Simulation summary

compound; space group; system; method; remark; result
Ag2CuAsS4; I-4; Hg substituting for Ag (site 1 of 2), 1 in 8; r2SCAN; -; substitution energy 0.79 eV
TiCrC; R3m; neutral interstitial Cr (Crᵢ), 36-atom cell, chemical potentials of the pure elements; HSE06; doubtful: it includes the strain energy of another functional's geometry; formation energy 3.29 eV
Ti₄AuZnC₂; P-6m2; Al substitutional on Zn (Al(Zn)), 1/4 substitution; HSE06; -; substitution energy -0.69 eV
Al₄N₂PAs; R3m; neutral antisite P on the As sublattice (P(As)), 32 atoms per supercell; HSE06; -; density of states N(E) averaged over approximately E_F ± 0.4 eV 0.045 states/eV per atom
Sr3Bi2Se6; R-3m; Sn substituting for Bi, 1 in 6; r²SCAN+D3(BJ); -; "net magnetic moment of the simulation cell (spin only) 1 μB; largest local spin magnetic moment μ_spin 0.207 μB"
In₂Ga₂Se₃Te; P3m1; neutral antisite Ga on the In sublattice (Ga(In)) (site 1 of 4), 48 atoms per supercell; r²SCAN+rVV10; -; "calculated widest gap in the density of states around E_F 0.739 eV; calculated energy gap between occupied and unoccupied states 0.739 eV"
In₂Si₂O₇; C2/m; Bi substitutional on In (Bi(In)), 1/6 substitution; rVV10; doubtful: it includes the strain energy of another functional's geometry; substitution energy 0.70 eV
ZnAl₂GeN₄; I-42m; -; r²SCANh; -; "calculated widest gap in the density of states around E_F 4.189 eV; calculated energy gap between occupied and unoccupied states 4.189 eV"